Computed values

Task: estimate the DFT (PBEsol) result for LiCaAlF6 (P-31c) (+1.5% biaxial strain in the (0001) plane).
Answer: out-of-plane strain normal to (0001) -1.471 %